DFT results

AuPd4Sr2Ge3 [#115]; r²SCAN; permittivity at 633 nm (ε1) -8.4; permittivity at 633 nm (ε2) 9.9
Pd8Si2Se [#12]; r²SCAN; permittivity at 633 nm (ε1) -3.5; permittivity at 633 nm (ε2) 19
A15 GaNb3 [#223]; r²SCAN; permittivity at 633 nm (ε1) -0.67; permittivity at 633 nm (ε2) 31
Ag2Pd3As2 [#12]; r²SCAN; permittivity at 633 nm (ε1) -6.1; permittivity at 633 nm (ε2) 15
Ga2Cu2Sc2Y [#166]; r²SCAN; permittivity at 633 nm (ε1) -0.21; permittivity at 633 nm (ε2) 17
Al3Zn2Hf3 [#63]; r²SCAN; permittivity at 633 nm (ε1) 0.05; permittivity at 633 nm (ε2) 19
GaMg2LaN [#63]; r²SCAN; permittivity at 633 nm (ε1) 1.8; permittivity at 633 nm (ε2) 14
PtIr3Ba2Sb4 [#115]; r²SCAN; permittivity at 633 nm (ε1) -2.1; permittivity at 633 nm (ε2) 9.3
Zn3Cr3O8 [R-3m]; r²SCAN+U; permittivity at 633 nm (ε1) 4.2; permittivity at 633 nm (ε2) 0.42
Cu5Ni6Nb [#10]; r²SCAN; permittivity at 633 nm (ε1) -12; permittivity at 633 nm (ε2) 27
TiZr2C3 [#164]; r²SCAN; permittivity at 633 nm (ε1) 4.9; permittivity at 633 nm (ε2) 16
Pt9AuAl2 [P4/mmm]; r²SCAN; permittivity at 633 nm (ε1) -7.2; permittivity at 633 nm (ε2) 32
Sc4BCl6 [#55]; r²SCAN; permittivity at 633 nm (ε1) 5.2; permittivity at 633 nm (ε2) 7.1
Ni2As [#36]; r²SCAN; permittivity at 633 nm (ε1) -4.1; permittivity at 633 nm (ε2) 22
MnFe2PtN [P4/mmm]; r²SCAN; permittivity at 633 nm (ε1) 6.9; permittivity at 633 nm (ε2) 16
MgPd5As2 [C2/m]; r²SCAN; permittivity at 633 nm (ε1) -4.1; permittivity at 633 nm (ε2) 18
Sc3Se4 [#166]; r²SCAN+rVV10; permittivity at 633 nm (ε1) 8.7; permittivity at 633 nm (ε2) 1.6
AuPd8Si2 [#71]; r²SCAN; permittivity at 633 nm (ε1) -10; permittivity at 633 nm (ε2) 20
TiLiTe2 [#164]; r²SCAN; permittivity at 633 nm (ε1) 10; permittivity at 633 nm (ε2) 6.2
La3SbSe2 [#164]; r²SCAN+rVV10; permittivity at 633 nm (ε1) 3.6; permittivity at 633 nm (ε2) 5.3
ZnCoCaP [#129]; r²SCAN; permittivity at 633 nm (ε1) -8.3; permittivity at 633 nm (ε2) 9.9
Pt3Ti [#59]; r²SCAN; permittivity at 633 nm (ε1) 15; permittivity at 633 nm (ε2) 30
Al2Pt4La3 [#12]; r²SCAN; permittivity at 633 nm (ε1) -5.0; permittivity at 633 nm (ε2) 15
Ca3ZnIn12 [P4/mmm]; r²SCAN; permittivity at 633 nm (ε1) -32; permittivity at 633 nm (ε2) 17
Ru3Lu3Ce [#160]; r²SCAN; permittivity at 633 nm (ε1) 6.2; permittivity at 633 nm (ε2) 25
AuTa2C [#194]; r²SCAN; permittivity at 633 nm (ε1) -0.06; permittivity at 633 nm (ε2) 21
AlGa4Au3La2 [#115]; r²SCAN; permittivity at 633 nm (ε1) -1.3; permittivity at 633 nm (ε2) 21
In2Pt4HfSc [#187]; r²SCAN; permittivity at 633 nm (ε1) 1.7; permittivity at 633 nm (ε2) 11
GaZn5Ag6 [#65]; r²SCAN; permittivity at 633 nm (ε1) -12; permittivity at 633 nm (ε2) 14
Y2NbNi9 [P4/mmm]; r²SCAN; permittivity at 633 nm (ε1) 5.4; permittivity at 633 nm (ε2) 38
TiRh6Zn5 [Cmmm]; r²SCAN; permittivity at 633 nm (ε1) 3.2; permittivity at 633 nm (ε2) 20
CaNi4Ge6 [I-42m]; r²SCAN; permittivity at 633 nm (ε1) 4.6; permittivity at 633 nm (ε2) 24